Calculated properties

At the HSE06 + SOC level, chalcopyrite CdSnAs2 (I-42d) shows a σ/τ (undoped, 300 K) of 0.0054 ×10¹⁸ per Ω m s, a σ/τ (undoped, 600 K) of 0.18 ×10¹⁸ per Ω m s and a σ/τ (undoped, 900 K) of 0.68 ×10¹⁸ per Ω m s.
At the r²SCAN + SOC level, n = 2 Ruddlesden–Popper Ba₃Hf₂S₇ (remark: The undoped crystal's own electrons and holes change the coefficient by 10 μV/K or more up to 10¹⁸ per cm³ at 900 K, and the second set's often at heavier doping and lower temperature too. Those values hang on the gap, and on giving electrons and holes the same relaxation time. r2SCAN usually makes a gap too narrow. HSE06 gives these bands a gap of 1.49 eV) shows an intrinsic a-axis conductivity normalised by the relaxation time τ at 600 K of 0.00079 ×10¹⁸ per Ω m s, an intrinsic a-axis conductivity normalised by the relaxation time τ at 900 K of 0.040 ×10¹⁸ per Ω m s, an undoped conductivity σ along lattice vector c divided by scattering time τ at 600 K of 8.1e-05 ×10¹⁸ per Ω m s and an undoped conductivity σ along lattice vector c divided by scattering time τ at 900 K of 0.0026 ×10¹⁸ per Ω m s.
At the r²SCAN + SOC level, DyNiSb (F-43m) (remark: The undoped crystal's own electrons and holes change the coefficient by 10 μV/K or more up to 10¹⁹ per cm³ at 600 K and up to 10²⁰ at 900 K, and the second set's often at heavier doping and lower temperature too. Those values hang on the gap, and on giving electrons and holes the same relaxation time. In the DFT code and without spin-orbit coupling, HSE06 gives these bands a gap of 0.45 eV) shows a σ/τ (undoped, 300 K) of 0.0020 ×10¹⁸ per Ω m s, a σ/τ (undoped, 600 K) of 0.28 ×10¹⁸ per Ω m s and a σ/τ (undoped, 900 K) of 1.8 ×10¹⁸ per Ω m s.
At the r²SCAN + SOC level, rhombohedral iridium(III) selenide (Ir₂Se₃) (R-3c, no. 167) (remark: The undoped crystal's own electrons and holes change the coefficient by 10 μV/K or more up to 10¹⁸ per cm³ at 600 K and up to 10¹⁹ at 900 K, and the second set's often at heavier doping and lower temperature too. Those values hang on the gap, and on giving electrons and holes the same relaxation time. r2SCAN usually makes a gap too narrow. HSE06 gives these bands a gap of 1.07 eV) shows an intrinsic a-axis conductivity normalised by the relaxation time τ at 300 K of 6.1e-05 ×10¹⁸ per Ω m s, an intrinsic a-axis conductivity normalised by the relaxation time τ at 600 K of 0.034 ×10¹⁸ per Ω m s, an intrinsic a-axis conductivity normalised by the relaxation time τ at 900 K of 0.40 ×10¹⁸ per Ω m s, an undoped conductivity σ along lattice vector c divided by scattering time τ at 300 K of 7.4e-05 ×10¹⁸ per Ω m s, an undoped conductivity σ along lattice vector c divided by scattering time τ at 600 K of 0.043 ×10¹⁸ per Ω m s and an undoped conductivity σ along lattice vector c divided by scattering time τ at 900 K of 0.54 ×10¹⁸ per Ω m s.
At the r²SCAN + SOC level, tetragonal HoAgTe₂ (P-42₁m, no. 113) (remark: The undoped crystal's own electrons and holes change the coefficient by 10 μV/K or more up to 10¹⁸ per cm³ at 900 K, and the second set's often at heavier doping and lower temperature too. Those values hang on the gap, and on giving electrons and holes the same relaxation time. r2SCAN usually makes a gap too narrow. In the DFT code and without spin-orbit coupling, HSE06 gives these bands a gap of 1.42 eV) shows a σ/τ (undoped, 600 K) of 0.00025 ×10¹⁸ per Ω m s and a σ/τ (undoped, 900 K) of 0.014 ×10¹⁸ per Ω m s.
According to r²SCAN + SOC, CaAuScSe3 (P21/m) (remark: The undoped crystal's own electrons and holes change the coefficient by 10 μV/K or more up to 10¹⁹ per cm³ at 300 K, up to 10²⁰ at 600 K and up to 10²⁰ at 900 K, and the second set's often at heavier doping and lower temperature too. Those values hang on the gap, and on giving electrons and holes the same relaxation time. r2SCAN usually makes a gap too narrow. HSE06 gives these bands a gap of 0.18 eV) has a σ/τ (undoped, 300 K) of 2.0 ×10¹⁸ per Ω m s, a σ/τ (undoped, 600 K) of 5.2 ×10¹⁸ per Ω m s and a σ/τ (undoped, 900 K) of 8.1 ×10¹⁸ per Ω m s.
At the r²SCAN + SOC level, SrMg5Sb4 (P-3m1) (remark: The undoped crystal's own electrons and holes change the coefficient by 10 μV/K or more up to 10¹⁸ per cm³ at 600 K and up to 10¹⁹ at 900 K, and the second set's often at heavier doping and lower temperature too. Those values hang on the gap, and on giving electrons and holes the same relaxation time. r2SCAN usually makes a gap too narrow. HSE06 gives these bands a gap of 0.71 eV) shows a σ/τ (undoped, 600 K) of 0.011 ×10¹⁸ per Ω m s and a σ/τ (undoped, 900 K) of 0.16 ×10¹⁸ per Ω m s.
At the HSE06 + SOC level, orthorhombic Ca₃Al₂Si₂ (Immm, no. 71) shows an undoped conductivity σ along lattice vector c divided by scattering time τ at 300 K of 20 ×10¹⁸ per Ω m s, an undoped conductivity σ along lattice vector c divided by scattering time τ at 600 K of 20 ×10¹⁸ per Ω m s and an undoped conductivity σ along lattice vector c divided by scattering time τ at 900 K of 19 ×10¹⁸ per Ω m s.